First-principles data

| crystal | case | theory | remark | ω_harm [cm⁻¹] |
|---|---|---|---|---|
| α-cristobalite SiO2(101) with 4.9 single silanols per nm² | band of the torsion of OH bonded to Si (mixed with the bend of OH bonded to Hf; the lower in wavenumber of 2 such; one mode per cell) at the reacting site after the step Hf-O-H* + GaMe3 → Hf-O-GaMe2* + CH4 (earlier: HfCl4 binds at O-H and loses Cl as HCl, then H2O replaces the grafted group's Cl with OH, releasing HCl (three times)), 1.6 nm² cell | rev-vdW-DF2 | such values missed their lab check in r2SCAN+rVV10; the product may have lower forms | 774 |